DFT results

## H-capped, bilayer-stepped (000-1) surface of the 4H polytype of SiC, gain peak (mostly the Si-H stretch of SiH3 bonded to Si) in the infrared difference spectrum (after less before, reacting groups only, field normal to the surface, 20 cm-1 line width) of the step SiH2(g) + H* → SiH3* (at a surface Si atom at a step's edge; with very narrow terraces), lateral cell size 2.6 nm²
r2SCAN+rVV10 results
remark: not checked against measurements; the product may have lower forms
IR intensity gain per cell, expressed as a single line of equal peak height: 40 km/mol

## hydroxylated m-ZrO2(-111) (4.5 μ-OH per nm²), gain peak (mostly the O-H stretch of OH bonded to Hf and Zr) in the infrared difference spectrum (after less before, reacting groups only, field normal to the surface, 20 cm-1 line width) of the step O-H* + HfCl4 → O-HfCl3* + HCl, lateral cell size 1.3 nm²
r2SCAN+rVV10 results
remark: not checked against measurements; the product may have lower forms
IR intensity gain per cell, expressed as a single line of equal peak height: 1.5 km/mol

## otherwise H-covered Si(110), gain peak (mostly the scissor of BH2 bonded to Si) in the infrared difference spectrum (after less before, reacting groups only, field normal to the surface, 20 cm-1 line width) of the step BH3(g) → BH2* + H* (at two bonded surface atoms (bare Si and bare Si)), 1.3 nm² cell
r2SCAN+rVV10 results
remark: not checked against measurements; this method's intensities are noisy on Si and Ge, and weak ones by twofold or more; the product may have lower forms
IR intensity gain per cell, expressed as a single line of equal peak height: 11 km/mol

## bare α-quartz SiO2(0001), closed by siloxane bridges, gain peak (mostly the symmetric C-H stretch of CH3 bonded to N) in the infrared difference spectrum (after less before, reacting groups only, field normal to the surface, 20 cm-1 line width) of the step Hf(NEtMe)4 → Hf(NEtMe)3* + NEtMe*, 1.4 nm² cell
r2SCAN+rVV10 results
remark: not checked against measurements; the product may have lower forms
IR intensity gain per cell, expressed as a single line of equal peak height: 38 km/mol